{"formula": "(112) tetragonal niobium phosphide surface", "sg": "I4₁md, no. 109", "xc": "DFT-PBEsol", "surface energy per unit area [J/m2]": 2.41}
{"formula": "trigonal AlMoGe", "sg": "P3₂12, no. 153", "case": "V(Mo)⁰ defect", "xc": "DFT-r2SCAN", "change in total supercell magnetisation on introducing a vacancy [Bohr magnetons]": 0.00}